DFT results

DFT (r2SCAN) run on Sn substituting for Ir at the Σ3 (112)[1-10] symmetric tilt grain boundary in CsCl-type IrAl, substituting on the most compressed Ir site, one solute atom per 0.88 nm² (remark: not checked against measurements) finished: energy of the segregated solute minus that of the solute on a substitutional site in bulk IrAl = -0.43 eV
DFT (r2SCAN) run on Si substituting for Al at the coincidence interface of IrAl(110) with Ta-terminated WC-type TaN(0001), substituting on the most compressed Al site, one solute atom per 1.14 nm², matched at 9:16 surface cells, rotated by 5.9°, TaN strained by -0.4% and -4.2% (remark: not checked against measurements; an idealized interface, with no sites tried inside the TaN) finished: energy of the segregated solute minus that of the solute on a substitutional site in bulk IrAl = -0.50 eV